- α-cristobalite SiO2(101) surface with 4.9 single silanol groups per nm², band of the Si-O stretch of O bonded to Hf and Si (mixed with the bend of OH bonded to Hf and Si; one mode per cell) at the reacting site after the step O-HfCl3* + N2H4 → O-HfCl2(NHNH2)* + HCl (earlier: HfCl4 binds at O-H and loses Cl as HCl), computational cell 1.6 nm² in area: rev-vdW-DF2 (remark: such values missed their lab check in r2SCAN+rVV10; the product may have lower forms) ν̃_harm 1005 cm^-1
- gas-phase dissociative electron attachment e⁻ + AgCl(CNMe) → AgCl + CNMe⁻ (as loosely held pieces), CNMe: methyl isocyanide: PBE0-D3(BJ)//ωB97X-D3(BJ) (remark: not checked against measurements) thermodynamic threshold (T = 0 K) 2.02 eV
- 4H-SiC [P63mc], interstitial C next to interstitial F, 4H polytype, charge -2, spin 1/2, about Cs symmetry, nucleus: C with 4 Si at 1.84 to 1.90 Å, 2.64 Å from the atom with the most spin, mean of 2 alike: HSE06 hybrid DFT isotropic ¹³C hyperfine coupling constant 62.5 MHz, dipolar ¹³C hyperfine coupling constant T (A∥ = a_iso + 2T) 4.85 MHz, integrated spin magnetization in the atom's Voronoi volume 0.055 electrons, N_s↑ − N_s↓ in the atom's PAW sphere 0.009 electrons, p-orbital spin population in the atom's PAW sphere 0.026 electrons
- (01-12)-oriented InF3 surface, reaction In(acac)2* + F* + Sn(acac)2(g) → In(acac)3* + SnF(acac)(g) at a top In atom (originally bonded to 6 F), periodic surface cell, 1.17 nm² in area: RPBE//r2SCAN+rVV10 (remark: not checked against measurements; a state may be metastable; crowded by its periodic images) reaction energy of the ligand uptake step 1.62 eV
- adsorbed C2H4 on the (211) surface of iridium, slab area 1.09 × 10⁻¹⁴ cm² per cell: r2SCAN+rVV10//rev-vdW-DF2 (remark: lies above a mixture of thinner and denser layers in rev-vdW-DF2) average adsorption energy per adsorbate at a coverage of 4.6 nm⁻² (negative if bound) -1.86 eV
- gas-phase electron-impact dissociative ionization Ru(PF3)2 + e⁻ → PF3⁺ + Ru(PF3) + 2e⁻: r2SCAN-D4//ωB97X-D3(BJ) (remark: not checked against measurements; a ground state's spin is unsure) thermodynamic threshold (T = 0 K) 12.90 eV
- wurtzite AlN with Ca on 8.33% of the cation sites and Zr on 8.33% of the cation sites, (0001) film at 0% biaxial strain, one quasi-random Al40Ca4Zr4N48 cell: r2SCAN meta-GGA (remark: the same calculation in r2SCAN+rVV10 missed its lab check) piezoelectric coupling coefficient k_t^2 8.9 %
- otherwise hydrogen-terminated Si(110) surface, reaction B(CH3)3(g) → B(CH3)2* + CH3* (dissociative adsorption) at two bonded surface atoms (bare Si and bare Si), slab model with a 1.25 nm² lateral cell: rev-vdW-DF2//r2SCAN+rVV10 (remark: r2SCAN+rVV10 missed its lab check on barriers) activation energy from the adsorbed state 0.29 eV, TS energy vs. separated reactants -0.06 eV, reverse activation barrier E_a(rev) 1.71 eV, overall reaction barrier, maximum energy rise from any state to a subsequent state 0.29 eV
- hydroxylated monoclinic ZrO2(-111), with 4.5 bridging OH per nm², HfCl4 adsorbed on a full inhibitor layer of butanethiol (bound by BuSH + OH* → C4H9S* + H2O; 3.0 per nm²), 1.33 nm² cell: transition-state theory on rev-vdW-DF2//r2SCAN+rVV10 (remark: not checked against measurements; with estimated vibrations) Arrhenius activation energy of molecular desorption at 250 °C 2.05 eV, log10 k_des (k_des in s⁻¹) for desorption of the intact molecule at 150 °C -7.2, log10 k_des (k_des in s⁻¹) for desorption of the intact molecule at 250 °C -2.5, log10 k_des (k_des in s⁻¹) for desorption of the intact molecule at 350 °C 0.7
- W(110) with 3.5×10¹⁴ F/cm² on its terrace, etch step *WF + *F → WF2(g) (the W is an adatom, and takes F from the terrace), periodic surface cell, 1.13 nm² in area: RPBE//r2SCAN+rVV10 (remark: not checked against measurements; its electronic state is in doubt) maximum energy climb along the path through desorption, from any state to a later one 5.27 eV
- clean Si(001)-(2×1) whose top two atomic layers are Ge, reaction SiH2Cl2(g) → SiH2Cl* + Cl* (dissociative adsorption; the two halves go to facing atoms of two dimer rows) at whichever two nearby dimer atoms give the lowest path (bare Ge and bare Ge), slab model with a 2.36 nm² lateral cell: r2SCAN+rVV10 product-state bond length of the newly formed Si–Ge bond 2.37 Å, product-state bond length of the newly formed Cl–Ge bond 2.24 Å
- aniline adsorbed on fluorinated monoclinic HfO2(001), with 7.6 bridging F per nm², adsorbed without dissociation, 0.95/nm²: ωB97M-V//r2SCAN+rVV10 (remark: not checked against measurements; one of several forms of this termination; the surface is metastable, as it has a lower form) E_ad (negative values indicate attraction to the surface) -1.72 eV
- AsGaIn≡As• centre near the interface of Al2O3 on As-terminated In0.5Ga0.5As(001), In0.5Ga0.5As side of interface 2 with Al2O3 (lower In0.5Ga0.5As(001) face, As-terminated), distance 1.3 Å: r2SCAN meta-GGA (remark: one site in one model; shallow levels aren't counted) charge state stable throughout the band gap of In0.5Ga0.5As -1 e
- initially bare GaN(10-10), after adsorbing 4.1 HF per nm², 0.99 nm² cell: r2SCAN+rVV10 shift of the vacuum level from the unmodified surface, relative to the potential deep in the slab 1.42 eV
- α-Al2O3, As replacing Al, charge -2, atom: Al with 6 O at 1.85 to 2.23 Å, 2.7 Å from the defect: r2SCAN ΔSCF (remark: such values missed their lab check, which had only other elements) ΔE_B(Al 2p) relative to the perfect crystal -0.73 eV, initial-state component of the aluminum 2p XPS chemical shift, referenced to the defect-free host -0.37 eV, ΔE_B(Al 2p) due to final-state effects (vs. the pristine host) -0.36 eV
- InGaZnO4 (amorphous, bare surface), N atom (bonded to 2 C and Si, and to Ga of the surface; one of 2 alike) of intact adsorbed SiH(NMe2)3, adsorbed at an areal density of 0.86/nm²: r2SCAN on r2SCAN+rVV10 geometries (remark: one small patch, and a learned potential made the glass; at best metastable, as a reacted form is lower; a bond of the surface opens) ground-state q_Bader(N) -1.40 e, Bader charge on N in the core-hole state, including the charge of the hole -1.27 e, increase in the adsorbate's Bader electron population with the core hole (an overestimate of the charge transfer) 0.25, difference between the highest and lowest initial-state N 1s shifts of like atoms 0.16 eV
- Ni2Lu3Ge3 [Cmcm, orthorhombic], structure optimized with r2SCAN, axes chosen so that c > b > a: LAK G/A (ballistic) across (111) 0.297 ×10¹⁵ S/m²
- Hf0.5Zr0.5O2 in the tetragonal P42/nmc phase with 6.25% germanium substitution on the cation sublattice, in-plane cell vectors of the polar phase's (111) plane scaled by +2% biaxial strain, own orientation of lowest energy, one special quasi-random Hf15Zr15Ge2O64 cell: r2SCAN+rVV10 (remark: this method missed its lab check; the tetragonal cell is distorted, and is tetragonal only on average) mean strain-clamped static permittivity, electronic plus ionic 31.1, clamped out-of-plane static dielectric constant, with the fourfold axis tilted about 55° from the normal 27.5, minimum principal value of the static relative permittivity tensor at fixed strain 19.5, intermediate principal static dielectric constant (strain-clamped) 31.5, maximum principal value of the clamped static dielectric tensor (constant strain) 42.4
- [Fe(C3H3O4)(H2O)5]²⁺ in aqueous solution, octahedral, sextet, ligand bound by 1 carboxyl O, protonated at carboxyl O; ligand, in any protonation state: malonate: ωB97M-V/SMD//B3LYP-D4 with 12 explicit outer waters combined IAO charge of all outer-sphere H2O molecules 0.78 e
- the gas-phase ion-pair formation e⁻ + FeH → Fe⁺ + H⁻ + e⁻: ωB97M-V//ωB97X-D3(BJ) (remark: not checked against measurements; unsure, as CCSD(T) disagrees; a ground state's spin is unsure) thermodynamic threshold (T = 0 K) 9.37 eV
- bare (110) face of molybdenum, (diethylamino)trimethylsilane adsorbed, 1.12 nm² of surface per supercell: optB88-vdW//r2SCAN+rVV10 (remark: not checked against measurements) molecular adsorption energy, E(surface + molecule) − E(surface) − E(molecule) -1.03 eV
- surface reaction CHC_ads → CH_ads + C_ads on Si-terminated MoSi2(112) in the tetragonal phase: r2SCAN+rVV10//rev-vdW-DF2 (remark: the same calculation in rev-vdW-DF2 missed its lab check; a much lower path may exist) reaction barrier measured from the adsorbed reactant 2.28 eV
- wurtzite AlN(0001) film sandwiched between Si-terminated CoSi2(111) electrodes under short-circuit conditions, 8 cation planes thick, fluorite-type CoSi2 strained to fit the film, abrupt single-domain model, planes counted from the interface that the polarization points away from: r2SCAN+rVV10 (remark: not checked against measurements; an electrode reconstructed) layer-resolved out-of-plane cation–anion polar shift (cation layer 1) 0.57 Å, layer-resolved out-of-plane cation–anion polar shift (cation layer 2) 0.60 Å, layer-resolved out-of-plane cation–anion polar shift (cation layer 3) 0.60 Å, layer-resolved out-of-plane cation–anion polar shift (cation layer 4) 0.59 Å, layer-resolved out-of-plane cation–anion polar shift (cation layer 5) 0.60 Å, layer-resolved out-of-plane cation–anion polar shift (cation layer 6) 0.59 Å
- gaseous CoCp⁻, quartet, anion of: (cyclopentadienyl)cobalt: r2SCAN-D4//ωB97X-D3(BJ) (remark: the doublet is spin-contaminated, so the true gap may differ much; a structure keeps a stray imaginary mode) electronic energy of the S = 1/2 state relative to the S = 3/2 state 0.35 eV
- In-Ga-Zn oxide (amorphous, 3:1:1 metal atomic ratio), O atom (of a hydroxyl; neighbours In at 2.18 Å (which has 6 O), In at 2.30 Å (6 O), In at 2.42 Å (5 O); H at 0.972 Å; 0.97 Å from the defect) at interstitial H (charge -1; as a hydroxyl; nearest metals In at 2.7 Å, In at 2.8 Å, In at 2.9 Å, In at 3.0 Å and Zn at 3.1 Å): HSE06 ΔSCF on r2SCAN geometries (remark: a learned potential made the glass; metals trap two of the electrons, and in HSE06 such forms are almost never as stable as charge +1; includes a lasting rearrangement of the glass; without the cell's charged background, about 0.2 eV higher per unit of positive charge) oxygen 1s core-level binding energy minus its mean value in the film without defects 0.84 eV
- Al(CH3)3* dissociation into Al(CH3)2* and CH3* on the Al/Sc-terminated Al3Sc(111) surface: r2SCAN+rVV10//rev-vdW-DF2 (remark: the same calculation in rev-vdW-DF2 missed its lab check) reaction barrier measured from the adsorbed reactant 0.16 eV, transition-state level on the energy profile, with the gas-phase reactant as zero -0.99 eV
- In-doped Ge (Fd-3m, 2.0×10²⁰ cm⁻³, 0.463 at.% substitutional In), periodic neutral impurities, r2SCAN lattice of the undoped host, spin-orbit coupling neglected, conduction band minimum taken at the L point: LAK on r2SCAN geometries (remark: not checked against measurements) valence band maximum relative to the Fermi level 0.143 eV, height of the conduction-band minimum (CBM) above the Fermi energy 0.867 eV
- gaseous butanol (BuOH), C atom (bonded to 3 H and C), isolated gas-phase molecule: PBEsol ΔSCF on r2SCAN+rVV10 geometries C 1s core-electron binding energy (CEBE) relative to vacuum after calibration to a single measured line 290.46 eV, C 1s binding energy shift relative to C bonded to 4 H in gas-phase CH4 -0.38 eV
- polar orthorhombic (Pca21) Hf0.5Zr0.5O2 with Sc on 3.12% of the cation sites and P on 3.12% of the cation sites, stress-free, one quasi-random Hf15Zr15ScPO64 cell: r2SCAN meta-GGA (remark: not checked against measurements) tr(ε_∞)/3 4.79
- O vacancy decorated with 2 F near the interface of amorphous SiO2 on amorphous InGaZnO4 (model no. 2), 1.7 Å deep in a-SiO2, measured from interface 1: HISS (remark: one site in one model; includes a wider rearrangement of the stack; not checked against measurements) total energy gain from adding 2 free F atoms, with the Fermi level at the top of the valence band of amorphous InGaZnO4 6.30 eV, total energy gain from adding 2 free F atoms, with the Fermi level in the middle of the gap of amorphous InGaZnO4 9.85 eV
- AlN [P63mc], ordered alloy with S on 1 of 8 N sites, wurtzite structure, neutral Al8N7S cell of symmetry P3m1, in tension along [0001], other stresses relaxed: GGA-PBEsol (remark: not checked against measurements; earlier instabilities weren't tested) ideal tensile strength (ITS, first local maximum in true stress) 29.6 GPa, engineering tensile strain at peak stress 13.1 %, Δσ_ideal/σ_ideal(pure host) -28.0 %
- amorphous Ga-Zn mixed oxide with a molar Ga-to-Zn ratio of 1:1, O atom (bonded to 1 Ga and 3 Zn at 1.87 to 2.11 Å), defect-free, melt-quenched sample 2: HSE06 on r2SCAN geometries (remark: such values missed their lab check; a learned potential made the glass; the sign means little, as η is near 1) ¹⁷O QCC (C_Q) 4.02 MHz